Calculated properties

formula, symmetry, system, method, remark, result, experiment
MgZn3O4, Cm, "(010) surface, 8.1 Å film", PBEsol, -, electron affinity 4.2 eV, -
BaSrSi4, I-4m2, -, PET-OMAD-S (machine-learned potential), -, volume 23 Å³ per atom, -
TiCu, P-6m2, -, EAM (force field), doubtful: it relaxed to a cell whose proportions differ from the given one's by over 8%, shear modulus (Hill average) 33.45 GPa; Young's modulus (Hill average) 89.95 GPa; elastic constant C11 137.1 GPa; elastic constant C12 93.72 GPa; elastic constant C13 55.80 GPa; elastic constant C33 184.6 GPa, TiCu (amorphous): Young's modulus 96.7 GPa (293 K)
2H-GaSb (10-10) surface, -, 15.2 Å slab, PBEsol, -, electron affinity 4.1 eV, GaSb (F-43m): electron affinity 4.06 eV (approximate value)
InBNSb, P3m1, -, PET-OMAD-S (machine-learned potential), -, lowest optical phonon at the zone centre (negative if imaginary) 67.70 cm⁻¹, -
CuO, -, "(101) film, about 8 Å thick, with Se for the outermost O", PBE+U, -, density of states within about 0.2 eV of the Fermi level 0.316 states/eV per atom; spin polarisation near the Fermi level 10.80 %; largest spin moment on one atom 0.558 μB, -
rutile SnO2 (001) surface, P42/mnm, 4.9 Å slab, PBE, -, surface energy 1.9 J/m², -
B6N3AsP2, P31m, -, GFN1-xTB (tight binding), -, bulk modulus 211 GPa, -
ScInO3, R-3, -, LDA, -, hole mass (harmonic mean over directions) 1.784 m_e; shear modulus (Hill average) 76.04 GPa; Young's modulus (Hill average) 201.4 GPa; elastic constant C11 322.0 GPa; elastic constant C12 171.4 GPa, -
Al3Zn, Pm-3m, "nickel replacing aluminum, 1 out of 24", PBE, -, substitution energy -0.8 eV, -
CoIr2, P-3m1, -, PBEsol, doubtful, net magnetic moment 0.5 μB per atom, -
Hf2TiC3, P-3m1, -, LDA, doubtful: it includes the strain energy of another functional's geometry, formation energy -0.9 eV per atom, -
AgAl3 (001) surface, C2/m, 9.6 Å slab, PET-OMat-S (machine-learned potential), -, surface energy 0.8 J/m², -
YNbO4 (100) surface, P21, 10.2 Å slab, PBEsol, -, ionization potential 6.8 eV, -
KI, Pm-3m, -, optB86b-vdW, -, calculated band gap 3.2 eV, "KI (rock salt, Fm-3m): band gap 6.34 eV (mostly low-temperature values)"
NbWS2Te2, Cm, -, r2SCAN+D3(BJ), -, formation energy -0.7 eV per atom, -
GaSe, C2/m, "sheet, 2 layers", rev-vdW-DF2, -, ionization potential 5.3 eV, GaSe (phase not stated): ionisation energy 5.4 eV
SnSiC2, I-42d, "(110) surface, 8.4 Å film", rev-vdW-DF2, -, calculated band gap 0.3 eV, -
YScAl2N4, P2/m, "zinc replacing aluminum (site 1 of 2), 1 out of 8", mBJ, "doubtful: the moment doesn't fit the electron count, so bands are partly filled on this k-mesh", net spin moment of the cell 0.880 μB; largest spin moment on one atom 0.122 μB, -
HfTiN2 (10-10) surface, P-3m1, 5.3 Å slab, PBE, doubtful: it includes the strain energy of another functional's geometry, surface energy 1.5 J/m², -
M-YTaO4, -, -, r2SCAN, -, highest zone-centre vibration of the computed cell 820.5 cm⁻¹, -
TiMoN2, P-6m2, "tungsten replacing titanium, 1 out of 9", PET-OMAD-S (machine-learned potential), -, substitution energy 3.4 eV, -
K2NaCl3, P-3m1, "(11-20) surface, 8.6 Å film", PBE, -, ionization potential 6.0 eV, -
HfZrN2, P-6m2, -, PBE, -, density of states within about 0.2 eV of the Fermi level 0.259 states/eV per atom, -